{"compound": "Cu2ZnSnS3Se", "space_group": "P1", "method": "r2SCANh", "computed direct gap Eg,dir [eV]": 1.020}
{"compound": "calcium magnesium dioxide", "space_group": "Pmmn", "system": "+2.4% biaxial strain in the (001) plane, other dimensions held", "method": "hybrid DFT (HSE06)", "computed direct gap Eg,dir [eV]": 5.516}